DFT results

We ran LDA on antipolar orthorhombic (Pbca) ZrO$_{2}$ doped with 9.38 cat.% Mg, charge-compensated by oxygen vacancies on 4.69% of the O sites (fully relaxed Zr$_{29}$Mg$_{3}$O$_{61}$ supercell, one special quasi-random structure) (remark: not checked against measurements) and found that its minimum pseudocubic lattice parameter is 5.012 Å, its intermediate-length cell edge in the pseudocubic setting is 5.064 Å and its maximum pseudocubic lattice parameter is 5.120 Å. When a free-standing (10-10) film of 13 cation layers cut from α (corundum, R-3c) Al2O3 (indexed on a 4.8 × 4.8 × 13.0 Å cell, bare) is calculated with r2SCAN+rVV10 (remark: not checked against measurements), the mean QTAIM charge of the cations in cation plane 7 from the surface (top and bottom averaged) is 2.52 e. When a freestanding 1.19-nm-thick (111)-oriented thin film of W (tungsten) (#229) (13-layer slab at 300 K, current in the [1-21] direction) is calculated with PBEsol + non-self-consistent spin-orbit coupling on rescaled r2SCAN geometries (remark: not checked against measurements), the width-normalized ballistic conductance is 6.99 G₀/nm, the area-specific ballistic conductance G$_{bal}$/A is 0.457 ×10¹⁵ S/m², the ballistic conductance per unit area relative to bulk is 0.533 and the conductivity ratio σ/σ$_{bulk}$ assuming equal, constant relaxation times is 0.211. When Te on O's site in monoclinic HfO2 (P21/c) (on the O site with 4 Hf neighbours at a mean 2.20 Å, net spin 1 μB at charge +5 and 0 μB at charge +4, in a metastable form at charge +5) is calculated with DD-r2SCAN + one-dimensional multiphonon theory with HSE06 coupling (remark: it has rearranged away from the named sites; one charge is never the lowest (negative U); an unsure charge correction; the host also self-traps holes; the repulsion is overstated; such values missed their lab check badly, and real capture can be far faster), the hole capture cross-section σ$_{p}$ at 300 K via direct multiphonon emission, defect charge q = +4 before capture is 2.7e-24 cm².